DFT results

Task: estimate the rev-vdW-DF2 result for CH3 adsorbed on Al-terminated θ-CuAl2(001) precovered with 15.7 Al per nm² (1.46 nm² cell).
Answer: shortest bond from adsorbate C to surface Al 1.98 Å and C-H bond length within the adsorbate 1.10 Å